DFT results

| crystal | symmetry | case | functional | result | experiment |
|---|---|---|---|---|---|
| Ni₂YSi₂ | I4/mmm | uniaxial strain ε = +0.8% along [100] | PBEsol | D(E) averaged from about 0.2 eV below to about 0.2 eV above EF 0.603 states/eV per atom; elastic strain energy 0.506 meV atom⁻¹; uniaxial stress σ (positive in tension) 1.619 GPa | - |
| Pt₄Se₅Te₃ | P3m1 | ε = +3% along [11̄00], all other strain components zero | PBE+D3(BJ) | D(E) averaged from about 0.4 eV below to about 0.4 eV above EF 0.332 states/eV per atom; elastic strain energy 10.06 meV atom⁻¹; uniaxial stress σ (positive in tension) 4.977 GPa | - |
| SnGe₆C | P3m1 | ε = +3% along [0001], all other strain components zero | GFN1-xTB (tight binding) | D(E) averaged from about 0.2 eV below to about 0.2 eV above EF 0.156 states/eV per atom; elastic strain energy 7.289 meV atom⁻¹; uniaxial stress σ (positive in tension) 3.567 GPa | - |
| Ge₂SiC | Pmm2 | external pressure of 9 GPa | PBEsol | lattice constant a 3.247 Å; lattice constant b 3.707 Å; lattice parameter c 10.28 Å; density 4.974 g/cc; average nearest-neighbor distance ⟨dNN⟩ 2.112 Å; shortest C nearest-neighbour distance 1.877 Å | - |
| Pd₃P₂S₈ (palladium thiophosphate) | P3̄m1 | -1.5% (0001) biaxial strain, out-of-plane dimension fixed | PBE+D3(BJ) | average nearest-neighbor distance ⟨dNN⟩ 2.110 Å; shortest P nearest-neighbour distance 1.914 Å; longest P bond length in the first coordination shell 2.122 Å | - |
| CuAu-ordered Ga2AsSb | P-4m2 | +3% biaxial strain in the (001) plane | PBE+D3(BJ) | computed bandgap 0.00 eV | unstrained GaAs0.5Sb0.5 (alloy, F-43m): band gap = 0.81 eV |
| Mn₂P₂S₃Se₃ | R3 | - | r2SCAN+rVV10 | cell volume per atom 21.8 Å^3/atom | - |
| FeCaO₂ | P4/mmm | - | PBEsol | net spin moment 0.69 μB/atom | - |